DFT results

Formula & Symmetry & System & Functional & Remark & Result \\
\hline
(1 1 1)-oriented orthorhombic NaSCN surface & No. 62 & - & r²SCAN+rVV10 & - & surface energy 0.2 J/m2 \\
monoclinic V$_{8}$MoCr$_{2}$ & No. 12 & - & r2SCAN & the magnetic order is undecided & largest atomic moment 0.29 μB; magnetisation 0.05 T; size of the spin polarisation at Fermi level 2 % \\
tetragonal Sr$_{3}$Ti$_{2}$O$_{6}$ & No. 139 & - & PBEsol+DMFT at 600 K, paramagnetic & - & mass enhancement by DMFT 1.35; electronic heat capacity coefficient γ by DMFT, per formula unit 12.8 mJ/(mol K²); instantaneous local moment by DMFT 1.315 μB; lasting local moment by DMFT 0.22 μB; paramagnet's gap by DMFT 0.0 eV \\
hexagonal Sc$_{3}$Tc & No. 194 & - & r2SCAN & - & energy of formation 0.0 eV/atom \\
monoclinic BiGaO$_{4}$ & No. 13 & - & HSE06 & - & net moment 0.0 μB/atom \\
monoclinic CaTb$_{3}$Mn$_{4}$O$_{12}$ & No. 6 & - & r2SCAN & 4f moments left out & net moment 0.8 μB/atom \\
tetragonal Ti$_{5}$RhSb$_{2}$ & No. 140 & - & r2SCAN & - & largest atomic moment 0.48 μB; magnetisation 0.00 T; size of the spin polarisation at Fermi level 0.00 %; lead of parallel spins over the best other order -5 meV per magnetic atom \\
(1 0 1)-oriented monoclinic RbNaPbO$_{3}$ surface & No. 11 & - & r²SCAN+rVV10 & - & surface energy 0.5 J/m2 \\
monoclinic BaSeF & No. 12 & - & r²SCAN+rVV10 & - & net moment 0.0 μB/atom \\
B-phase VO$_{2}$ & - & - & r²SCAN+U & - & shear modulus 62.8 GPa; Young's modulus 169 GPa \\
trigonal Mg$_{2}$Ga$_{2}$Se$_{5}$ & No. 164 & - & HSE06 & - & computed band gap 1.4 eV \\
(10$\bar{1}$0)-oriented δ-Ni$_{2}$Al$_{3}$ surface & - & no spin & r2SCAN & - & surface energy 2.0 J/m2 \\